Crystal	System	Method	Remark	¹¹⁵In nuclear quadrupole coupling constant (C_Q) [MHz]
InGaZnO₄ in a low-density amorphous state at 5.24 g/cm³	In atom (bonded to 5 O at 2.07 to 2.21 Å), quenched structure 1, no defects	r²SCAN with semicore states	such values missed their lab check, which had only other elements; a learned potential made the glass	310